Simulation summary

crystal  space group  theory  average Bader charge of Ba [e]  average Bader charge of Sn [e]  average Bader charge of Te [e]
Ba5Sn2Te2  Cmce  r2SCAN+rVV10  1.25  -1.68  -1.45